PBEsol on HSE06 geometries run on IGZO (InGaZnO₄) (P2/m), Li(Zn)-Ga(Zn) associate, Ga and Zn ordered in rows, charge +1, spin 1/2, about C1 symmetry, nucleus: In with 6 O at 2.15 to 2.26 Å, 3.11 Å from the atom with the most spin finished: quadrupole coupling eQVzz/h of ¹¹⁵In = 200 MHz, net spin on the atom (in its Voronoi cell) = -0.002 electrons
DFT-HSE06 run on rutile tin dioxide, In(Sn)-In(Sn) associate, charge +1, spin 3/2, about C1 symmetry, nucleus: In with 6 O at 2.07 to 2.30 Å, part of the defect, 2.29 Å from the atom with the most spin (remark: a lower, rearranged state exists; a state with opposed spins is lower; the ground state is unsure) finished: quadrupole coupling eQVzz/h of ¹¹⁵In = 219 MHz, field-gradient asymmetry η = 0.03, net spin on the atom (in its Voronoi cell) = -0.009 electrons, net s spin on the atom (in its PAW sphere) = -0.004 electrons, net p spin on the atom (in its PAW sphere) = -0.008 electrons, net d spin on the atom (in its PAW sphere) = -0.002 electrons
r2SCAN on HSE06 geometries run on bixbyite indium oxide, Al(In)-Al(In) associate, charge +1, spin 1/2, on the In site with 6 O at a mean 2.18 Å and the In site with 6 O at a mean 2.19 Å, about C1 symmetry, nucleus: In with 6 O at 2.17 to 2.22 Å, 3.88 Å from the atom with the most spin finished: quadrupole coupling eQVzz/h of ¹¹⁵In = 165 MHz, net spin on the atom (in its Voronoi cell) = 0.001 electrons
PBEsol on HSE06 geometries run on beta-Ga2O3 (C2/m), In on Ga's site next to a vacancy of Ga, charge -2, spin 1/2, on the Ga site with 4 O at a mean 1.84 Å and the Ga site with 6 O at a mean 2.00 Å, about Cs symmetry, nucleus: In with 6 O at 2.08 to 2.23 Å, part of the defect, 6.8 Å from the atom with the most spin finished: quadrupole coupling eQVzz/h of ¹¹⁵In = 126 MHz, net spin on the atom (in its Voronoi cell) = 0.000 electrons